Computed values

[r2SCAN meta-GGA] tetragonal AuPd₂La (#123): nearest-neighbour La–Pd distance = 3.00 Å, nearest-neighbour Pd–Au distance = 3.00 Å
[r2SCAN meta-GGA] orthorhombic Eu₃SiO₆ (#36): nearest-neighbour Si–O distance = 1.64 Å, nearest-neighbour Eu–O distance = 2.23 Å
[r2SCAN meta-GGA] orthorhombic Al₅CuPd₆ (#71): nearest-neighbour Pd–Al distance = 2.60 Å, nearest-neighbour Pd–Cu distance = 2.65 Å
[r2SCAN meta-GGA] KBiMgF6 (P-31c): nearest-neighbour Mg–F distance = 2.00 Å, nearest-neighbour Bi–F distance = 2.27 Å, nearest-neighbour K–F distance = 2.67 Å